Task: estimate the r²SCAN result for interstitial F in Nb2N (P-31m) (under 1 bar of F2, if no compound forms) (remark: not checked against measurements; beyond the dilute limit, so only a formal value).
Answer: log10 of the equilibrium concentration of dissolved F in atoms per host atom at 100 °C 6.4, log10 of the equilibrium concentration of dissolved F in atoms per host atom at 400 °C 1.4 and log10 of the equilibrium concentration of dissolved F in atoms per host atom at 800 °C -0.8

Task: estimate the r²SCAN result for a F interstitial (F(i)) in Al3Ni2 (P-3m1, No. 164) (HF and H2 partial pressures of 1 bar each, compound formation neglected) (remark: not checked against measurements).
Answer: log10 of the equilibrium concentration of dissolved F in atoms per host atom at 100 °C -6.5, log10 of the equilibrium concentration of dissolved F in atoms per host atom at 400 °C -5.5 and log10 of the equilibrium concentration of dissolved F in atoms per host atom at 800 °C -4.9

Q: What does r²SCAN give for a F interstitial (F(i)) in CNb (Fm-3m, No. 225) (F_C plus the kicked-out C atom, p_F2 = 1 bar, competing compounds not considered) (remark: not checked against measurements; the defect's cell may have distorted, which slightly raises its energy)?
A: The log10 of the equilibrium concentration of dissolved F in atoms per host atom at 100 °C is -20.2, the log10 of the equilibrium concentration of dissolved F in atoms per host atom at 400 °C is -12.4 and the log10 of the equilibrium concentration of dissolved F in atoms per host atom at 800 °C is -8.7.

Q: What does r²SCAN+rVV10 on rescaled r²SCAN geometries give for a F interstitial (F(i)) in Au (Fm-3m, No. 225) (at 1 bar F2, assuming no compound formation) (remark: not checked against measurements; beyond the dilute limit, so only a formal value)?
A: The log10 of the equilibrium concentration of dissolved F in atoms per host atom at 100 °C is -1.9.

Task: estimate the r²SCAN result for a F interstitial (F(i)) in CZr (Fm-3m, No. 225) (F_C plus the kicked-out C atom, p_F2 = 1 bar, competing compounds not considered) (remark: not checked against measurements; beyond the dilute limit, so only a formal value).
Answer: log10 of the equilibrium concentration of dissolved F in atoms per host atom at 100 °C 9.0, log10 of the equilibrium concentration of dissolved F in atoms per host atom at 400 °C 3.7 and log10 of the equilibrium concentration of dissolved F in atoms per host atom at 800 °C 1.3